| crystal | symmetry | system | functional | remark | result | experimental value |
|---|---|---|---|---|---|---|
| Na<sub>4</sub>NpSb<sub>3</sub>Te<sub>8</sub> | #166 | - | r2SCAN+rVV10 | - | mean Bader effective charge Q<sub>B</sub> of Na 0.85 e; mean Bader effective charge Q<sub>B</sub> of Np 1.66 e; mean Bader effective charge Q<sub>B</sub> of Sb 0.73 e; mean Bader effective charge Q<sub>B</sub> of Te -0.90 e | - |
| AgAm<sub>5</sub>S<sub>8</sub> | #82 | - | r2SCAN | - | net magnetic moment μ 2.14 μ_B/atom | - |
| SrPt<sub>2</sub>In<sub>2</sub> | #11 | - | r2SCAN | - | V/N 23.4 Å³ per atom | - |
| SrMg<sub>2</sub>Cu | #63 | - | r2SCAN | - | per-atom electron population of the occupied Cu(3d) states 9.9; centroid of the occupied Cu 3d PDOS (E<sub>F</sub> = 0) -2.98 eV | - |
| SrLaPd<sub>2</sub>P<sub>2</sub> | #164 | - | r2SCAN | metallic, and in good metals electrons carry most of the heat | B/G ratio 2.15; speed of longitudinal sound waves 4.81 km s⁻¹; transverse elastic wave velocity v<sub>t</sub> 2.58 km s⁻¹; Debye sound velocity v<sub>D</sub> 2.88 km s⁻¹; Debye characteristic temperature 308 K; minimum lattice thermal conductivity 0.71 W/(m K) | - |
| R-Nb2O5 | C2/m | - | r2SCAN | - | electron effective mass along the b axis 0.53 m_e; m<sub>e</sub>* along c 0.55 m_e; electron m* (∥ a) 2.2 m_e | Nb2O5 (phase not stated): electron mass 3 m_e (density-of-states); Nb2O5 (α): electron mass 4 m_e (oxygen-deficient, n-type, Seebeck effect) |
| Mg<sub>3</sub>Pd<sub>2</sub>Ga<sub>4</sub> | #12 | - | r2SCAN | - | L* 84; CIE a* 2; CIELAB b* (+ yellow, − blue) 2; CIELAB chroma C* 3 | - |
| Ba<sub>2</sub>SrTcO<sub>6</sub> | #14 | - | r2SCAN | - | DOS(E<sub>F</sub>) 0.18 per eV per atom | - |
| BaLaScO<sub>4</sub> | #107 | - | r2SCAN | - | energy separation between the two highest valence bands 0.08 eV | - |
| Sr<sub>2</sub>HfS<sub>4</sub> | #55 | - | r2SCAN+rVV10 | - | 44 component of the elastic stiffness tensor in Voigt notation 37.2 GPa; 55 component of the elastic stiffness tensor in Voigt notation 38.4 GPa; 66 component of the elastic stiffness tensor in Voigt notation 36.0 GPa | - |
| KPuTeS | #160 | - | r2SCAN+rVV10 | - | m(Pu) 4.79 μ_B; m(Te) -0.08 μ_B; m(S) -0.06 μ_B | - |
| Rb<sub>2</sub>TcI<sub>2</sub>Br<sub>4</sub> | #12 | - | r2SCAN+rVV10 | - | net magnetic moment μ 0.00 μ_B/atom | - |
| Y8Te4Se3S | R-3m | - | r2SCAN+rVV10 | - | ω<sub>p</sub> 2.36 eV; rms Fermi velocity ⟨v_F²⟩^(1/2) 4.25 ×10⁵ m/s; ρλ 40.7 ×10⁻¹⁶ Ω m²; lowest plasma frequency ω<sub>p</sub> 1.42 eV; ħω_p (max) 2.70 eV; ρλ product along the best axis 32.0 ×10⁻¹⁶ Ω m² | - |
| Tl2BaTe2 | R-3m | - | r2SCAN+rVV10 | - | calculated lowest direct bandgap 1.99 eV; calculated band gap with SOC 1.35 eV | - |
| SrPu(PO<sub>4</sub>)<sub>2</sub> | #12 | - | r2SCAN shifted to the HSE06 gap | - | direct absorption edge (α = 1 μm⁻¹) 3.79 eV; calculated absorption onset energy minus bandgap 0.82 eV; direct absorption edge (α = 10 μm⁻¹) 4.76 eV; absorption coefficient at 589 nm from direct transitions 0.00 per μm; maximum theoretical PV efficiency for a 0.5-micrometer-thick absorber (direct absorption only) 1.2 % | - |
| Sc<sub>4</sub>C<sub>2</sub>Se | #63 | - | r2SCAN | - | mean Bader effective charge Q<sub>B</sub> of Sc 1.57 e; mean Bader effective charge Q<sub>B</sub> of C -2.29 e; mean Bader effective charge Q<sub>B</sub> of Se -1.56 e | - |
| Sr<sub>3</sub>Ir<sub>4</sub>Sn<sub>13</sub> | #223 | 193Ir Mössbauer parameters | r2SCAN | - | Ir IS vs. Ir metal -0.66 mm/s | - |
| MgGaAl | F-43m | - | r2SCAN | - | ω<sub>p</sub> 3.78 eV; rms Fermi velocity ⟨v_F²⟩^(1/2) 7.65 ×10⁵ m/s; ρλ 27.5 ×10⁻¹⁶ Ω m² | - |
| ScRh<sub>2</sub>Ge<sub>2</sub> | #139 | - | r2SCAN | - | average interband dielectric loss factor ε″ over the 800–2500 nm band 29 | - |
| marcasite FeTe2 | Pnnm | - | r2SCAN | - | convex hull distance ΔE<sub>hull</sub> 25 meV/atom; cohesive energy 3.13 eV/atom; mass density 8.13 g/cm^3; formation energy per atom including spin-orbit coupling -0.056 eV/atom | cohesive energy 3.02 eV per atom (atomization enthalpy at 298 K, from formation enthalpy), density 8.094 g/cm³ (300 K), formation enthalpy -17.3 kcal/mol (ε, 298 K) |
| Y<sub>2</sub>MnGa<sub>3</sub> | #194 | - | r2SCAN | - | Mn–Ga nearest-neighbor distance 2.70 Å; Y–Ga nearest-neighbor distance 3.10 Å | - |
| RaLaCl<sub>4</sub> | #15 | - | r2SCAN+rVV10 | - | La–Cl nearest-neighbor distance 2.99 Å; Ra–Cl nearest-neighbor distance 3.21 Å | - |
| TiCo<sub>2</sub>Pd | #123 | - | r2SCAN | - | 11 component of the elastic stiffness tensor in Voigt notation 281 GPa; 12 component of the elastic stiffness tensor in Voigt notation 156 GPa; 13 component of the elastic stiffness tensor in Voigt notation 128 GPa; 33 component of the elastic stiffness tensor in Voigt notation 230 GPa; 44 component of the elastic stiffness tensor in Voigt notation 140 GPa; 66 component of the elastic stiffness tensor in Voigt notation 108 GPa | - |
| Gd<sub>2</sub>(SO<sub>4</sub>)<sub>3</sub> | #167 | - | HSE06 | - | calculated band gap 7.62 eV | - |